Computed values

According to DFT (PBE), a 2D sheet of NbTaPdSe6 has an average distance from each atom to its closest neighbor of 2.547 Å, a geometric thickness (center to center of the outermost atoms) of 3.922 Å, a unit cell dimension a of 3.399 Å, a b-axis length of 19.07 Å and a ⟨dNN⟩ (Se site, 3-fold coordination) of 2.612 Å.